First-principles data

formula & symmetry & method & result \\
\hline
Au2CdPbS2Se2 & #42 & DFT-r2SCAN & crystal density 7.273 g/cm^3; average distance from each atom to its closest neighbor 2.521 Å; lattice constant a 8.449 Å; unit-cell edge length b 8.700 Å; unit-cell edge length c 11.62 Å; ⟨dNN⟩ (Au site, 4-fold coordination) 2.538 Å \\
Ra2SrCaBr8 & #12 & DFT-r2SCAN & minimum distance from Sr to its nearest neighbors 3.127 Å; longest center-to-vertex distance in the Sr coordination polyhedron 3.285 Å \\